Crystal & Symmetry & Functional & Rigidity modulus [GPa] & Elastic modulus (E) [GPa] \\
\hline
Nd5AlSe4 & I4/m & r2SCAN+rVV10 & 41 & 104 \\
orthorhombic Fe$_3$Ir$_{13}$ & Amm2 & r2SCAN & 182 & 459 \\
Th6Mn23-type Lu$_6$Fe$_{23}$ & - & r2SCAN+rVV10 & 78 & 196 \\
orthorhombic PaMnSi$_2$ & Pnma & r2SCAN+rVV10 & 83 & 206 \\
monoclinic KTlZrS$_3$ & P2$_1$/m & r2SCAN+rVV10 & 24 & 60 \\
LaCuAl3 & I4mm & r2SCAN & 58 & 142 \\
monoclinic BiSc$_7$In$_8$Se$_{16}$ & C2/m & r2SCAN & 25 & 63 \\
monoclinic dithallium tritelluride & C2/c & r2SCAN & 9 & 23 \\
orthorhombic Y$_2$InAl$_2$ & Cmmm & r2SCAN+rVV10 & 47 & 117 \\
tetragonal Ta$_4$MoSb$_4$ & I4/m & r2SCAN & 58 & 145 \\
Sc31PdAg32 & Im-3m & PBEsol & 28 & 75 \\
tetragonal Y$_2$Zr$_3$Si$_4$ & P4$_1$2$_1$2 & r2SCAN+rVV10 & 78 & 192 \\
orthorhombic Li$_2$FePd$_3$ & Cmmm & r2SCAN & 46 & 121 \\
rhombohedral La$_4$Ru$_2$I & R$\bar{3}$m & r2SCAN+rVV10 & 15 & 40 \\
tetragonal Ni$_5$Zn$_2$Si & I4/mmm & r2SCAN & 75 & 199 \\
triclinic silver(I) disulfate & P$\bar{1}$ & r2SCAN+rVV10 & 13 & 37 \\